Computed values

We ran r2SCAN on Al₇La₂ (P3̄m1) and found that its stiffness coefficient c11 is 128 GPa, its stiffness coefficient c12 is 38.1 GPa, its stiffness coefficient c13 is 44.5 GPa, its stiffness coefficient c33 is 147 GPa, its stiffness coefficient c44 is 51.7 GPa and its stiffness coefficient c14 is -5.9 GPa.
When C₁₄H₂₆Mo₂N₃NaO₁₇ (P1) is calculated with r2SCAN+U+rVV10, the stiffness coefficient c11 is 31.5 GPa, the stiffness coefficient c12 is 10.2 GPa, the stiffness coefficient c13 is 16.7 GPa, the stiffness coefficient c22 is 37.8 GPa, the stiffness coefficient c23 is 16.8 GPa and the stiffness coefficient c33 is 31.3 GPa.
When RbKPbO3 (C2/c) is calculated with r2SCAN, the stiffness coefficient c11 is 65.4 GPa, the stiffness coefficient c12 is 30.2 GPa, the stiffness coefficient c13 is 22.2 GPa, the stiffness coefficient c22 is 73.2 GPa, the stiffness coefficient c23 is 28.7 GPa and the stiffness coefficient c33 is 87.1 GPa.
When SnRuZr (P6̄2m) is calculated with r2SCAN, the stiffness coefficient c11 is 244 GPa, the stiffness coefficient c12 is 176 GPa, the stiffness coefficient c13 is 103 GPa, the stiffness coefficient c33 is 233 GPa and the stiffness coefficient c44 is 85.4 GPa.
We ran r2SCAN+rVV10 on CsGeTaS₅ (P1̄) and found that its stiffness coefficient c44 is 19.5 GPa, its stiffness coefficient c55 is 16.8 GPa, its stiffness coefficient c66 is 6.7 GPa, its stiffness coefficient c14 is -4.3 GPa, its stiffness coefficient c15 is 5.2 GPa and its stiffness coefficient c16 is 0.4 GPa.
We ran r2SCAN+rVV10 on Bi2In3S7 (Cmc21) and found that its stiffness coefficient c44 is 19.8 GPa, its stiffness coefficient c55 is 10.7 GPa and its stiffness coefficient c66 is 18.2 GPa.
When NbInBa₄O₈ (Cmmm) is calculated with r2SCAN, the stiffness coefficient c44 is 43.0 GPa, the stiffness coefficient c55 is 64.6 GPa and the stiffness coefficient c66 is 45.1 GPa.
When Co₃CrP₄ (Pm) is calculated with r2SCAN, the stiffness coefficient c11 is 413 GPa, the stiffness coefficient c12 is 103 GPa, the stiffness coefficient c13 is 114 GPa, the stiffness coefficient c22 is 221 GPa, the stiffness coefficient c23 is 97.9 GPa and the stiffness coefficient c33 is 351 GPa.